Simulation summary

| compound | space group | case | theory | remark | result |
|---|---|---|---|---|---|
| MgAlInSnO6 | R3 | - | OFR2 | - | E_form -2.26 eV per atom |
| Ga3B2As5 | Imm2 | neutral vacant As site (next to 1 B), 50 atoms per supercell | r²SCAN | doubtful: the result may have an error that comes from the set-up or the analysis | average outward displacement of the defect's nearest neighbors 0.414 Å |
| YPt2Pd3 | R-3m | - | GGA-PBEsol | - | electronic DOS in a window of about ±0.4 eV centered on the Fermi energy 0.805 states/eV per atom; Hill-averaged shear modulus GH 62.95 GPa; Young's modulus (Voigt–Reuss–Hill average) 169.7 GPa; elastic stiffness constant C11 293.0 GPa; elastic stiffness constant C12 144.9 GPa; elastic stiffness constant C13 127.0 GPa |
| Ba2Au4ZnGa3 | C222 | Pb substituting for Ga (4-fold site), on 1 of 9 sublattice sites | GGA-PBEsol | - | energy of substitution 0.38 eV |
| Al5PSbAs3 | Cm | - | SCAN | doubtful: it includes the strain energy of another functional's geometry | E_form -0.53 eV per atom |
| LiAlP2S6 | C2/c | 2D form, N = 2 layers | mBEEF | - | ionization potential 6.99 eV |
| KHBr2 | I4/mcm | Cl substituting for Br, on 1 of 16 sublattice sites | r²SCAN+rVV10 | - | energy of substitution -0.37 eV |
| Mg2AsP7 | P1 | - | HSE | - | strong-absorption onset (α = 10 μm⁻¹) 2.857 eV; reflectance R at λ = 589 nm 28.33 %; n(589 nm) 3.273; 589 nm extinction coefficient 0.097; n(193 nm) 2.540; 193 nm extinction coefficient 2.439 |
| ZrTeSe4 | P2/m | sheet, 1 layer | DFT-LDA | - | electron affinity (EA) 4.94 eV |
| Nb4CrN5(110) surface | I4/m | 9.7 Å thick layer | HSE | - | theoretical electronic band gap 0.00 eV |
| Hf2Ge(101) surface | I4/mcm | 6.1 Å thick layer | r²SCAN | - | mean NN distance 2.738 Å; slab thickness between the outermost nuclei 4.545 Å; separation of the closest pair of atoms 2.691 Å |
| W(110) surface | Pm-3n | 15.1 Å thick layer | HSE03 | - | electronic DOS in a window of about ±0.2 eV centered on the Fermi energy 0.630 states/eV per atom |
| Sc2Cu2Sn | P4/mbm | (101) surface, 9.3 Å film | GGA-PBEsol | - | surface energy γ 1.58 J/m^2 |
| Y4Ag3Zn(110) surface | P4/mmm | 7.5 Å thick layer | HISS | - | work function Φ 3.37 eV |
| W4B3 | - | (010)-oriented film, roughly 8 Å in thickness, outermost W sites occupied by Mo | HSE | - | theoretical electronic band gap 0.00 eV |
| CaCuBi(010) surface | Pnma | 9.2 Å thick layer | GGA-PBEsol | - | surface energy γ 0.78 J/m^2 |